Calculated properties

atomic O adsorbed on Rh(111) precovered with 4.0 Cl per nm², 1.01 nm² cell | r2SCAN+rVV10//rev-vdW-DF2 (remark: the same calculation in rev-vdW-DF2 missed its lab check on clean surfaces; the slab's lower magnetic state isn't used) | energy of formation from H₂O(g) and H₂(g): 0.56 eV | ΔE_ads relative to the clean surface (positive = weaker adsorption): 0.39 eV
hydrogen interstitial (H_i) in a-In-Ga-Zn-O with In:Ga:Zn = 3:2:1 | DD-PBE0 (remark: a learned potential made the glass; not checked against measurements; some of its traps are shallow in r2SCAN, and may ionise in a larger cell) | s.d. over sites of ΔE(hydride → OH next to two trapped electrons) for q = -1: 0.46 eV
wurtzite AlN with 25% Mg and 12.5% Ta on the cation sublattice, (0001) film, +1% biaxial strain, one Al₃₀Mg₁₂Ta₆N₄₈ SQS | r2SCAN+rVV10 | calculated density: 4.327 g/cm³ | effective polar phonon frequency (⊥ c): 600 cm-1 | c-axis effective polar phonon wavenumber: 520 cm-1
the gas-phase dissociative electron attachment e⁻ + AlCl2(NH3) → AlCl(NH3) + Cl⁻ | CCSD(T)//ωB97X-D3(BJ) (remark: not checked against measurements) | E_th (thermochemical, 0 K): 0.18 eV
one Ag atom on free-standing graphene with a divacancy whose 4 rim atoms are replaced by O | RPBE on r2SCAN+rVV10 geometries (remark: the same calculation in r2SCAN+rVV10 missed its lab check) | E_sheet + E_free atom − E_sheet+atom at the most stable site: -0.31 eV | E_TS − E_free atom for penetration through the sheet: 2.58 eV | energy at the most stable site relative to an adatom on the pristine sheet: 0.07 eV | saddle-point energy for permeation through the sheet, relative to an adatom on the pristine sheet: 2.34 eV
reaction Mo(N(CH3)2)4* → Mo(CH3NCH2)(N(CH3)2)3* + H* on Si-terminated hexagonal MoSi2(10-11) | harmonic transition-state theory on RPBE//rev-vdW-DF2 (remark: the barrier may be too low, as DFT didn't follow the whole path) | log10 of the reverse rate coefficient in s⁻¹ per surface site at 300 °C, for unit coverages of the reacting species: 6.6 | log10 of the reaction probability per incident gas molecule at 300 °C: -17.7
C2/m β-Ga₂O₃ with 2.78% I-for-O substitution (1.6×10²¹ dopants per cm³), periodic array of neutral dopants, site beside 3 Ga (1 of them tetrahedral), at the undoped r2SCAN lattice, no spin-orbit coupling | HSE06 on r2SCAN geometries (remark: not checked against measurements; forms that distort the whole host were lower) | Fermi level referenced to the CBM in the charged, jellium-compensated undoped cell with as many conduction electrons: 1.434 eV
the gas-phase ion-pair formation e⁻ + BiMe3 → BiMe2⁺ + CH3⁻ + e⁻ | CCSD(T)//ωB97X-D3(BJ) (remark: not checked against measurements) | E_th (thermochemical, 0 K): 9.23 eV
Si(NMe2)4 adsorbed on α-cristobalite SiO2(101) with 4.9 single silanols per nm², intact molecule, surface coverage 0.61 nm^-2 | r2SCAN+rVV10 | substrate deformation energy E_def,sub: 0.22 eV | deformation energy of the adsorbate: 0.11 eV | interaction energy between the distorted adsorbate and distorted surface: -1.32 eV | E_ads,nl (nonlocal dispersion part of the adsorption energy): -0.46 eV
In(CH₃)₃ + SiH₄ → In(SiH₃)(CH₃)₂ + CH₄ (silylation, gas phase) | PW6B95-D3(BJ)//ωB97X-D3(BJ) (remark: not checked against measurements) | singlet TS enthalpy relative to isolated reactants (T = 298 K): 143.7 kJ/mol
hcp-Ru STGB (101̄3)[12̄10] with N solute, Γ = 1/0.67 atoms/nm² | RPBE (remark: only its sign in r2SCAN was checked against measurements) | Rice-Wang strengthening energy per solute atom (positive = strengthening, negative = embrittling), solute in its most stable site on either fracture surface: -1.41 eV
amorphous oxide of In and Zn in the atomic ratio 2:1, O atom (bonded to 2 In and 2 Zn; 2.78 Å from the defect) at interstitial H (charge -1; as a hydroxyl; nearest metals Zn at 2.3 Å, Zn at 2.5 Å, In at 2.7 Å, In at 2.9 Å and In at 2.9 Å) | r²SCAN (remark: such values missed their lab check; a learned potential made the glass; it may ionize in a larger cell; metals trap two of the electrons, and in HSE06 such forms are almost never as stable as charge +1; includes a lasting rearrangement of the glass) | C_Q(¹⁷O): -1.15 MHz | quadrupole asymmetry parameter η: 0.12
O-covered Re(0001) (8.6 O atoms per nm² on the terrace), etch step *ReO + *O → ReO2(g) (the Re is an adatom, and takes O from the terrace), in-plane supercell area: 1.05 nm2 | r2SCAN+rVV10 (remark: not checked against measurements) | activation barrier: 1.01 eV
biaxially strained (+1.5%) clean Ge(001)-(2×1), reaction SiHCl3(g) → SiHCl2* + Cl* (dissociative adsorption; the two halves go to facing atoms of two dimer rows) at whichever two nearby dimer atoms give the lowest path (bare Ge and bare Ge), 2.64 nm² simulation cell | HSE06-D3(BJ)//r2SCAN+rVV10 (remark: not checked against measurements) | binding energy before reaction (negative if bound): -0.68 eV | reaction energy relative to the separated reactants: -1.43 eV | product energy referenced to the separated reactants, at the energetically preferred site found: -1.84 eV
Pmn21-HfO₂ (polar orthorhombic) as a freestanding (110) slab 5 cation layers thick, clean surfaces, biaxial strain ε = +1.5%, indices of the 3.4 × 5.1 × 3.8 Å bulk cell | r2SCAN+rVV10 (remark: not checked against measurements; the k-mesh can miss a band edge) | electron affinity E_vac − E_C (bulk E_C, avg. of both faces): 3.21 eV
reaction GeHBr₂(g) + e⁻ → GeBr₂⁻(g) + H(g) | r2SCAN-D4//ωB97X-D3(BJ) (remark: not checked against measurements) | E_th (thermochemical, 0 K): -0.24 eV